DFT results

Task: estimate the DFT (LDA) result for BaAlGaTe4 [P-42m] (remark: doubtful: it includes the strain energy of another functional's geometry).
Answer: formation energy -0.79 eV/atom

Q: What does DFT-PBEsol give for CaPtSi3 [I4mm]?
A: The formation energy is -0.72 eV/atom.

Q: What does rVV10 give for Li2Al2S3Se [C2]?
A: The formation energy is -1.35 eV/atom.

Q: What does r2SCAN+SOC give for CaCu2Zn2 [I4/mmm]?
A: The formation energy is -0.16 eV/atom.